Computed values

ZrCo4Al5 (P4/mmm) / LAK / density of states within about 0.2 eV of the Fermi level 0.340 states/eV per atom
MoP2 (Cmc21), uniaxial strain ε = -1.5% along [100] / DFT (r2SCAN) / density of states within about 0.2 eV of the Fermi level 0.148 states/eV per atom / energy relative to the unstrained cell 2.967 meV/atom / uniaxial stress, positive in tension -4.353 GPa
NaAu3GeTe4 (P-43m) / DFT (r2SCAN) (remark: doubtful) / density of states within about 0.2 eV of the Fermi level 0.959 states/eV per atom
BaGaGeF (P4/nmm) / SCAN (remark: doubtful) / density of states within about 0.2 eV of the Fermi level 0.101 states/eV per atom
ScNbCoZn (P4mm) / DFT (r2SCAN) / density of states within about 0.2 eV of the Fermi level 0.761 states/eV per atom / mean Fermi velocity 2.663 10⁵ m/s
HfNi2Al5 (I4/mmm) / optB88-vdW / density of states within about 0.2 eV of the Fermi level 0.309 states/eV per atom
Ni3Au3Sn2 (Pm) / vdW-DF-cx / density of states within about 0.2 eV of the Fermi level 0.537 states/eV per atom
Ga3Al2N4As (Cm) / DFT (r2SCAN) / density of states within about 0.2 eV of the Fermi level 0.032 states/eV per atom